TASK predicts that the (0001) surface of Pt3Sn in P63/mmc (4.6 Å film) has a density of electronic states g(E) within roughly 0.2 eV on either side of the Fermi level of 0.975 states/eV per atom.
r2SCAN+rVV10 gives the Ir6Al2B (111) surface in Fm-3m, no. 225 (slab thickness = 13.6 Å) a density of electronic states g(E) within roughly 0.2 eV on either side of the Fermi level of 0.597 states/eV per atom.
HISS predicts that Fe3Al2B2 in Cmmm, no. 65 has a calculated band gap of 0.00 eV.
rVV10 predicts that a zinc-on-antimony substitution in stibioclaudetite (SbAsO3) in P2_1/c, no. 14 (1 out of 8) has a total spin moment m_s of the cell of 1 μB and a largest local magnetic moment (spin contribution) of 0.136 μB.